At the r2SCAN+rVV10 level, the etch step Cl2(g) → Cl (on 1 As) + Cl (on 1 Ga) (Cl2 breaking its Cl-Cl bond) on bare GaAs(110) surface (surface unit cell of 1.35 nm²) shows a Cl···Cl separation in the transition state, a bond that is broken of 2.41 Å and a lower-bound estimate of the imaginary harmonic frequency at the transition state of 62 1/cm. At the r2SCAN+rVV10 level, the etch step Cl2(g) → Cl (near the surface, with no covalent bond to it) + Cl (on a further Si), with none of the surface's bonds parted (the first reaction of Cl2 near the Si-Ge back bond of (*Ge)SiCl3; once the site has reacted with 2 Cl2; Ge in place of three of the site's Si neighbours) on Si(100)-(2×1):Cl with one Cl on each dimer atom (surface unit cell of 1.18 nm²) (remark: includes the strain of a crowded layer) shows a Cl···Cl separation in the transition state, a bond that is broken of 2.55 Å and a lower-bound estimate of the imaginary harmonic frequency at the transition state of 137 1/cm.